Computed values

| Compound | Space group | System | Functional | Remark | Result |
|---|---|---|---|---|---|
| MoRu3Al2 | P4/mmm | - | DFT (r2SCAN) | - | lattice constant a 3.005 Å; lattice constant c 9.141 Å; density 9.117 g/cm³; mean distance to the nearest neighbour 2.599 Å; shortest distance between two atoms 2.560 Å |
| Sc$_4$Ir$_7$Ge$_6$ | Im-3m, No. 229 | - | hybrid DFT (HSE06) | - | density of states within about 0.4 eV of the Fermi level 0.311 states/eV per atom |
| Ti3Nb2C4 | C2/m | (001) surface, 6.5 Å film | r²SCAN+SOC | - | density of states within about 0.2 eV of the Fermi level 0.743 states/eV per atom |
| TaS$_2$ | R-3m, No. 166 | aluminum dopant on a tantalum site (Al$_\text{Ta}$), substitution level 1/8 | r²SCAN+D3(BJ) | - | lattice constant a 3.387 Å; lattice constant c 35.64 Å; mean distance from the doped site to its 6 nearest neighbours 2.401 Å; change in volume per atom 0.358 % |
| NaAsS$_2$ | C2/c, No. 15 | (100) face, 13.2 Å thick layer | TASK | - | ionization potential 5.10 eV |
| V$_4$C$_2$PS | P-6m2, No. 187 | - | hybrid DFT (HSE06) | - | density of states within about 0.4 eV of the Fermi level 0.394 states/eV per atom |
| La2Pd4GaAl3 | C222 | Hf substituting for La, 1 in 6 | MS1 | doubtful: the cells may differ in a second way, such as a distortion that only some of them made, so their differences needn't come from the stated change | density of states within about 0.4 eV of the Fermi level 0.653 states/eV per atom |
| Sr$_2$MgPt$_2$Sn$_3$ | Cm, No. 8 | cadmium dopant on a tin site (Cd$_\text{Sn}$) (site 3 of 3), substitution level 1/12 | hybrid DFT (HSE06) | - | density of states within about 0.4 eV of the Fermi level 0.347 states/eV per atom |